First-principles data

- a-InGaZnO$_4$ (low density, 5.53 g/cc), O atom (bonded to 1 In, 2 Ga and 1 Zn; 3.71 Å from the defect) at interstitial H (charge -1; as a hydroxyl; nearest metals In at 2.6 Å, In at 2.7 Å, In at 2.9 Å, Ga at 3.1 Å and In at 3.3 Å): DFT-r2SCAN (remark: such values missed their lab check; a learned potential made the glass; metals trap two of the electrons, and in HSE06 such forms are almost never as stable as charge +1) ¹⁷O quadrupolar coupling constant C_Q -3.03 MHz, electric field gradient asymmetry parameter 0.42